r2SCAN run on WHfSi [Pnma] (remark: doubtful: two programs disagree under PBEsol) finished: k (589 nm) = 2.807, k (193 nm) = 2.030
PBEsol run on Nb2B3 [Cmcm] finished: average DOS within approximately ±0.4 eV of the Fermi level = 0.280 states/eV per atom